DFT results

At the r2SCAN level, H diffusion along the coincidence interface of Rh(111) with Al-terminated α-Al2O3(0001) (coincidence-site match of 3:1 surface cells, θ = 30°, Al2O3 strain -2.2%, -2.2%) (remark: this method missed its lab check; an idealized interface; the cell's two interfaces act on each other across the thin layer) shows a barrier to interstitial diffusion of H along [-101] of 0.29 eV and a barrier to interstitial diffusion of H along [1-21] of 0.29 eV. According to PBEsol, GB diffusion of H in the Σ5 (210)[001] symmetric tilt GB of fcc Rh (remark: the same calculation in r2SCAN missed its lab check) has a barrier to interstitial diffusion of H along [001] of 0.40 eV and a barrier to interstitial diffusion of H along [1-20] of 0.50 eV. According to PBEsol, H diffusion along the Σ3(111)[1-10] symmetric tilt GB in bcc Mo (remark: the same calculation in r2SCAN missed its lab check) has a barrier to interstitial diffusion of H along [1-10] of 0.64 eV and a barrier to interstitial diffusion of H along [11-2] of 0.64 eV.